Calculated properties

ZnO, technetium-on-zinc substitution, minimum-energy configuration at every charge state | DFT-r2SCAN (remark: not checked against measurements) | lowest principal value of the elastic dipole tensor for q = +3, EF = E_VBM (positive = expansive) 12.0 eV | median eigenvalue of Pij for q = +3 and EF = Ev (positive = lattice expansion) 18.7 eV | maximum eigenvalue of the elastic dipole tensor Pij for q = +3 and EF = E_VBM (positive = expansive) 18.7 eV
O vacancy decorated with 2 H atoms in the interfacial region of HfSiO₄ on Si(001), in amorphous HfSiO₄, 0.4 Å from interface 1, where the upper (001) face of Si meets HfSiO₄ | DFT-HSE06 (remark: one site in one model; not checked against measurements) | E_bind(2 H) referenced to free atoms, positive for binding, q = +1 for both initial and final states 4.24 eV
α-cristobalite SiO2(101) with 4.9 single silanols per nm², band of the O-H stretch of hydrogen-bonded OH bonded to Si (the lower in wavenumber of 2 such; one mode per cell) at the reacting site after the step Si-O-H* + HfCl4 → Si-O-HfCl3* + HCl (earlier: SiCl4 binds at O-H and loses Cl as HCl, then H2O replaces the grafted group's Cl with OH, releasing HCl (three times)), 1.6 nm² cell | r2SCAN+rVV10 (remark: such values missed their lab check in r2SCAN+rVV10; the product may have lower forms; rough for a hydrogen-bonded group) | fundamental frequency in the Morse oscillator model 3119 1/cm
a-GaZnO (Ga:Zn = 1:1), O atom (bonded to 1 Ga and 2 Zn; 3.42 Å from the defect) at an O vacancy (charge +2; the missing O was bonded to 1 Ga and 3 Zn; nearest metals Ga at 2.2 Å, Zn at 2.7 Å, Zn at 2.8 Å, Zn at 2.8 Å and Zn at 3.1 Å) | LAK on r2SCAN geometries (remark: such values missed their lab check; a learned potential made the glass; includes a lasting rearrangement of the glass) | oxygen-17 quadrupolar coupling C_Q 3.40 MHz
MgZnO₂ (Pmc2₁) with 12.5% Ce substitution for Mg (2.6×10²¹ cm⁻³), ordered alloy, periodically repeated neutral dopants, lattice constants fixed at the undoped r2SCAN values, no SOC | LAK on r2SCAN geometries (remark: not checked against measurements) | Fermi energy above the conduction band edge for jellium doping of the pure host to the same electron density 1.561 eV
a-As₂Se₃, one H2 molecule, lowest-energy site in one cell, centered 3.09 Å from the nearest atom of the pristine glass, shortest contact H–As 3.01 Å | PBE0-D3(BJ) on r2SCAN+rVV10 geometries (remark: not checked against measurements; a learned potential made the glass) | incorporation energy relative to the isolated gas species (negative if bound) -0.14 eV
gaseous MnCp(C2Me2)(CO), name: (2-butyne)(carbonyl)(cyclopentadienyl)manganese | binary-encounter-Bethe (BEB) theory on G0W0 levels//ωB97X-D3(BJ) (remark: not checked against measurements; a ground state's spin is unsure) | electron-impact TICS at 8 eV 0.238 Å² | electron-impact TICS at 10 eV 1.08 Å² | electron-impact TICS at 12 eV 2.56 Å² | electron-impact TICS at 15 eV 5.22 Å² | electron-impact TICS at 20 eV 11.4 Å² | electron-impact TICS at 30 eV 20.5 Å²
a-GaZnO (Ga:Zn = 1:2), O atom (neighbours Ga at 1.87 Å (which has 4 O), Zn at 1.90 Å (4 O), Zn at 2.03 Å (4 O); 3.64 Å from the defect) at an O vacancy (charge 0; the missing O was bonded to 1 Ga and 2 Zn; nearest metals Zn at 1.3 Å, Ga at 1.6 Å, Zn at 2.2 Å, Zn at 3.4 Å and Ga at 3.4 Å) | HSE06 ΔSCF on r2SCAN geometries (remark: not checked against measurements; a learned potential made the glass) | O 1s binding energy relative to the average for oxygen in the defect-free film -0.74 eV